Ti6PtSn in Pm-3, Au substituting for Pt, 1 in 4; HISS; density of states within about 0.4 eV of the Fermi level: 0.539 states/eV per atom
NiGaSn in F-43m, neutral O interstitial, 24-atom cell; HISS; density of states within about 0.4 eV of the Fermi level: 0.306 states/eV per atom